Computed values

r²SCAN gives tetragonal Pd4SrSi4 (I4/m) (remark: metallic, and in good metals electrons carry most of the heat) a K/μ of 2.88, a longitudinal elastic wave velocity (v_l) of 5.16 km s⁻¹, a v_t of 2.52 km s⁻¹, a mean sound velocity v_m of 2.83 km s⁻¹, a Debye temperature θ_D of 322 K and a minimum phonon thermal conductivity of 0.83 W/m·K.
r²SCAN predicts that Hf8Sn (I4/mmm) (remark: metallic, and in good metals electrons carry most of the heat) has a K/μ of 2.11, a longitudinal elastic wave velocity (v_l) of 3.64 km s⁻¹, a v_t of 1.96 km s⁻¹, a mean sound velocity v_m of 2.19 km s⁻¹, a Debye temperature θ_D of 232 K and a minimum phonon thermal conductivity of 0.53 W/m·K.
r2SCAN+U gives MnInO3 (P-1) a K/μ of 2.30, a longitudinal elastic wave velocity (v_l) of 6.44 km s⁻¹, a v_t of 3.38 km s⁻¹, a mean sound velocity v_m of 3.78 km s⁻¹, a Debye temperature θ_D of 497 K and a minimum phonon thermal conductivity of 1.4 W/m·K.
r²SCAN gives tetragonal TiIr2Ge (I4/mmm) (remark: metallic, and in good metals electrons carry most of the heat) a K/μ of 4.18, a longitudinal elastic wave velocity (v_l) of 4.80 km s⁻¹, a v_t of 2.04 km s⁻¹, a mean sound velocity v_m of 2.31 km s⁻¹, a Debye temperature θ_D of 283 K and a minimum phonon thermal conductivity of 0.84 W/m·K.
r²SCAN predicts that orthorhombic Y4C2O (Imma) (remark: metallic, and in good metals electrons carry most of the heat) has a K/μ of 1.50, a longitudinal elastic wave velocity (v_l) of 6.11 km s⁻¹, a v_t of 3.63 km s⁻¹, a mean sound velocity v_m of 4.02 km s⁻¹, a Debye temperature θ_D of 454 K and a minimum phonon thermal conductivity of 1.1 W/m·K.
r²SCAN predicts that tetragonal Cr3N2 (I4/mmm) (remark: metallic, and in good metals electrons carry most of the heat) has a K/μ of 1.29, a longitudinal elastic wave velocity (v_l) of 7.89 km s⁻¹, a v_t of 4.87 km s⁻¹, a mean sound velocity v_m of 5.38 km s⁻¹, a Debye temperature θ_D of 744 K and a minimum phonon thermal conductivity of 2.1 W/m·K.
r2SCAN+rVV10 gives triclinic C22H24Er2O16 (P-1) a K/μ of 3.10, a longitudinal elastic wave velocity (v_l) of 4.46 km s⁻¹, a v_t of 2.12 km s⁻¹, a mean sound velocity v_m of 2.38 km s⁻¹, a Debye temperature θ_D of 335 K and a minimum phonon thermal conductivity of 1.1 W/m·K.
r²SCAN predicts that orthorhombic Pt5Zr (Cmmm) (remark: metallic, and in good metals electrons carry most of the heat) has a K/μ of 2.85, a longitudinal elastic wave velocity (v_l) of 4.39 km s⁻¹, a v_t of 2.14 km s⁻¹, a mean sound velocity v_m of 2.41 km s⁻¹, a Debye temperature θ_D of 285 K and a minimum phonon thermal conductivity of 0.76 W/m·K.